Relaxed structures from a DFT study of AlH2(Me-amd) adsorbed on Al/Ru-terminated RuAl(110)

They can include metastable forms and reference structures, such as a clean host or a free molecule. Learned potentials proposed many of the starting structures, and made any amorphous part.

A slab (Al33C4H11N2Ru32), relaxed in rev-vdW-DF2 with the first 32 atoms held:
82
Lattice="10.3674 0 0 -3.4558 9.7744 0 0 0 25" pbc="T T F"
Ru 0.864 1.222 6
Al 3.456 1.222 6
Ru 6.048 1.222 6
Al 8.639 1.222 6
Al 0 3.665 6
Ru 2.592 3.665 6
Al 5.184 3.665 6
Ru 7.776 3.665 6
Ru -0.864 6.109 6
Al 1.728 6.109 6
Ru 4.32 6.109 6
Al 6.912 6.109 6
Al -1.728 8.553 6
Ru 0.864 8.553 6
Al 3.456 8.553 6
Ru 6.048 8.553 6
Al 0 0 8.116
Ru 2.592 0 8.116
Al 5.184 0 8.116
Ru 7.776 0 8.116
Ru -0.864 2.444 8.116
Al 1.728 2.444 8.116
Ru 4.32 2.444 8.116
Al 6.912 2.444 8.116
Al -1.728 4.887 8.116
Ru 0.864 4.887 8.116
Al 3.456 4.887 8.116
Ru 6.048 4.887 8.116
Ru -2.592 7.331 8.116
Al 0 7.331 8.116
Ru 2.592 7.331 8.116
Al 5.184 7.331 8.116
Ru 0.867 1.221 10.213
Al 3.456 1.222 10.22
Ru 6.044 1.223 10.214
Al 8.639 1.222 10.216
Al 0 3.666 10.2
Ru 2.594 3.663 10.214
Al 5.181 3.661 10.209
Ru 7.767 3.667 10.215
Ru -0.868 6.117 10.215
Al 1.728 6.109 10.216
Ru 4.324 6.101 10.215
Al 6.911 6.109 10.243
Al -1.725 8.557 10.208
Ru 0.862 8.555 10.213
Al 3.456 8.553 10.2
Ru 6.056 8.551 10.215
Al 5.159 0.018 12.345
Al 1.752 2.426 12.345
Ru -0.838 2.456 12.294
Ru 4.325 2.451 12.297
Ru 0.862 4.858 12.294
Al 8.624 4.899 12.296
Al 5.199 7.32 12.295
Ru 2.594 7.36 12.294
Ru -0.869 9.767 12.298
Ru 4.293 9.763 12.294
Al 10.339 0.007 12.356
Al 6.94 2.438 12.356
Ru 6.01 4.835 12.422
Al 3.44 4.912 12.356
Al 0.015 7.306 12.356
Ru -2.554 7.385 12.42
H 5.791 4.528 14.05
H -2.332 7.695 14.046
Al 6.911 6.112 14.362
H -0.897 4.297 15.606
H 4.359 7.942 15.557
N 6.016 6.758 15.95
N 7.804 5.486 15.954
C 4.91 7.553 16.427
C -1.461 4.705 16.458
C 6.912 6.129 16.718
H 4.198 6.965 17.032
H 5.24 8.422 17.023
H 8.57 3.851 17.074
H -0.759 5.308 17.063
C 6.936 6.126 18.213
H 6.817 5.098 18.589
H 7.909 6.491 18.576
H 6.141 6.751 18.634

A slab (Al33C4H11N2Ru32), relaxed in rev-vdW-DF2 with the first 32 atoms held:
82
Lattice="10.3674 0 0 -3.4558 9.7744 0 0 0 25" pbc="T T F"
Ru 0.864 1.222 6
Al 3.456 1.222 6
Ru 6.048 1.222 6
Al 8.639 1.222 6
Al 0 3.665 6
Ru 2.592 3.665 6
Al 5.184 3.665 6
Ru 7.776 3.665 6
Ru -0.864 6.109 6
Al 1.728 6.109 6
Ru 4.32 6.109 6
Al 6.912 6.109 6
Al -1.728 8.553 6
Ru 0.864 8.553 6
Al 3.456 8.553 6
Ru 6.048 8.553 6
Al 0 0 8.116
Ru 2.592 0 8.116
Al 5.184 0 8.116
Ru 7.776 0 8.116
Ru -0.864 2.444 8.116
Al 1.728 2.444 8.116
Ru 4.32 2.444 8.116
Al 6.912 2.444 8.116
Al -1.728 4.887 8.116
Ru 0.864 4.887 8.116
Al 3.456 4.887 8.116
Ru 6.048 4.887 8.116
Ru -2.592 7.331 8.116
Al 0 7.331 8.116
Ru 2.592 7.331 8.116
Al 5.184 7.331 8.116
Ru 0.867 1.221 10.213
Al 3.456 1.222 10.22
Ru 6.045 1.223 10.214
Al 8.639 1.222 10.216
Al 0 3.666 10.2
Ru 2.594 3.663 10.213
Al 5.181 3.661 10.209
Ru 7.767 3.667 10.215
Ru -0.869 6.117 10.215
Al 1.728 6.109 10.216
Ru 4.324 6.101 10.214
Al 6.911 6.109 10.243
Al -1.725 8.557 10.208
Ru 0.862 8.555 10.213
Al 3.456 8.552 10.199
Ru 6.056 8.552 10.214
Al 5.159 0.018 12.345
Al 1.752 2.427 12.345
Ru -0.838 2.456 12.294
Ru 4.325 2.451 12.298
Ru 0.861 4.859 12.294
Al 8.623 4.899 12.298
Al 5.198 7.321 12.293
Ru 2.594 7.36 12.294
Ru -0.87 9.767 12.297
Ru 4.293 9.763 12.294
Al 10.338 0.007 12.356
Al 6.94 2.438 12.356
Ru 6.01 4.835 12.421
Al 3.44 4.912 12.356
Al 0.015 7.306 12.356
Ru -2.554 7.385 12.421
H 5.788 4.528 14.049
H -2.335 7.695 14.047
Al 6.903 6.117 14.361
H 4.334 7.946 15.521
H -0.917 4.31 15.644
N 5.99 6.769 15.937
N 7.779 5.499 15.966
C 4.876 7.564 16.398
C -1.49 4.722 16.487
C 6.877 6.142 16.717
H 4.16 6.978 17
H 5.199 8.437 16.992
H 8.535 3.872 17.105
H -0.796 5.33 17.095
C 6.884 6.143 18.213
H 6.799 5.113 18.59
H 7.839 6.545 18.584
H 6.063 6.74 18.623

A slab (Al33C4H11N2Ru32), relaxed in rev-vdW-DF2 with the first 32 atoms held:
82
Lattice="10.3674 0 0 -3.4558 9.7744 0 0 0 25" pbc="T T F"
Ru 0.864 1.222 6
Al 3.456 1.222 6
Ru 6.048 1.222 6
Al 8.639 1.222 6
Al 0 3.665 6
Ru 2.592 3.665 6
Al 5.184 3.665 6
Ru 7.776 3.665 6
Ru -0.864 6.109 6
Al 1.728 6.109 6
Ru 4.32 6.109 6
Al 6.912 6.109 6
Al -1.728 8.553 6
Ru 0.864 8.553 6
Al 3.456 8.553 6
Ru 6.048 8.553 6
Al 0 0 8.116
Ru 2.592 0 8.116
Al 5.184 0 8.116
Ru 7.776 0 8.116
Ru -0.864 2.444 8.116
Al 1.728 2.444 8.116
Ru 4.32 2.444 8.116
Al 6.912 2.444 8.116
Al -1.728 4.887 8.116
Ru 0.864 4.887 8.116
Al 3.456 4.887 8.116
Ru 6.048 4.887 8.116
Ru -2.592 7.331 8.116
Al 0 7.331 8.116
Ru 2.592 7.331 8.116
Al 5.184 7.331 8.116
Ru 0.873 1.22 10.215
Al 3.46 1.227 10.208
Ru 6.046 1.224 10.213
Al 8.64 1.222 10.2
Al 0 3.665 10.216
Ru 2.595 3.664 10.213
Al 5.184 3.665 10.22
Ru 7.772 3.667 10.214
Ru -0.872 6.11 10.215
Al 1.728 6.11 10.2
Ru 4.323 6.106 10.214
Al 6.909 6.105 10.209
Ru 6.052 8.545 10.215
Al -1.728 8.552 10.242
Ru 0.86 8.561 10.214
Al 3.456 8.552 10.216
Ru 7.778 0.029 12.294
Ru 4.315 2.436 12.298
Ru 9.477 2.432 12.294
Al 6.888 2.46 12.345
Ru 0.891 4.899 12.293
Al 3.481 4.87 12.345
Ru 6.053 4.894 12.297
Al -0.014 7.342 12.294
Ru 2.59 7.302 12.294
Al -3.44 9.763 12.297
Ru 2.631 0.054 12.418
Al 1.7 2.45 12.355
Al -1.699 4.881 12.356
Ru 7.74 7.278 12.423
Al 5.17 7.355 12.357
Al 1.744 9.749 12.355
H 2.847 0.373 14.043
H 7.531 6.969 14.053
Al -1.721 8.554 14.361
H 0.903 6.816 15.536
H 9.53 0.564 15.627
N -0.788 7.947 15.943
N -2.598 9.187 15.959
C 0.365 7.214 16.41
C 10.119 0.182 16.473
C -1.673 8.585 16.716
H 0.089 6.356 17.048
H 1.072 7.852 16.969
H 0.084 1.053 17.067
H 5.986 9.35 17.103
C -1.653 8.64 18.21
H -1.575 9.685 18.547
H -0.817 8.069 18.628
H -2.595 8.241 18.614

A slab (Al33C4H11N2Ru32), relaxed in rev-vdW-DF2 with the first 32 atoms held:
82
Lattice="10.3674 0 0 -3.4558 9.7744 0 0 0 25" pbc="T T F"
Ru 0.864 1.222 6
Al 3.456 1.222 6
Ru 6.048 1.222 6
Al 8.639 1.222 6
Al 0 3.665 6
Ru 2.592 3.665 6
Al 5.184 3.665 6
Ru 7.776 3.665 6
Ru -0.864 6.109 6
Al 1.728 6.109 6
Ru 4.32 6.109 6
Al 6.912 6.109 6
Al -1.728 8.553 6
Ru 0.864 8.553 6
Al 3.456 8.553 6
Ru 6.048 8.553 6
Al 0 0 8.116
Ru 2.592 0 8.116
Al 5.184 0 8.116
Ru 7.776 0 8.116
Ru -0.864 2.444 8.116
Al 1.728 2.444 8.116
Ru 4.32 2.444 8.116
Al 6.912 2.444 8.116
Al -1.728 4.887 8.116
Ru 0.864 4.887 8.116
Al 3.456 4.887 8.116
Ru 6.048 4.887 8.116
Ru -2.592 7.331 8.116
Al 0 7.331 8.116
Ru 2.592 7.331 8.116
Al 5.184 7.331 8.116
Ru 0.862 1.224 10.234
Ru 6.054 1.238 10.188
Al 8.631 1.192 10.244
Al 0.007 3.673 10.197
Ru 2.599 3.652 10.214
Al 5.187 3.678 10.213
Ru 7.787 3.665 10.2
Ru -0.874 6.111 10.208
Al 1.727 6.098 10.233
Ru 4.308 6.12 10.216
Al 6.904 6.108 10.213
Ru 0.853 8.53 10.189
Al -1.729 8.56 10.215
Ru 6.053 8.559 10.216
Al 3.449 1.214 10.258
Al 3.478 8.565 10.261
Al 1.738 9.754 12.138
Al 1.757 2.424 12.326
Al 6.919 2.449 12.282
Ru -0.853 2.476 12.276
Ru 0.823 4.852 12.304
Al 3.43 4.882 12.336
Ru 6.042 4.904 12.294
Al 8.609 4.902 12.333
Ru -2.587 7.335 12.29
Al 0.014 7.321 12.327
Al 5.208 7.349 12.303
Al 10.337 0.015 12.367
Ru 4.365 2.493 12.432
Ru 2.598 7.303 12.354
Ru -0.888 9.72 12.464
Ru 4.302 9.773 12.507
H 4.464 2.758 14.119
Al 3.918 0.964 14.236
H -1.072 9.658 14.172
H 2.065 7.245 14.256
N 7.057 0.244 14.576
H 6.634 2.36 14.8
H 3.818 7.496 14.837
C 2.773 7.767 15.002
C 2.609 9.255 15.048
H 8.296 1.821 15.142
C 7.237 1.543 15.239
N 4.92 0.026 15.574
H 2.436 7.297 15.939
H 0.204 8.077 15.926
H 6.959 1.47 16.304
C 0.63 8.953 16.447
H -0.209 9.552 16.826
H 1.205 8.605 17.319
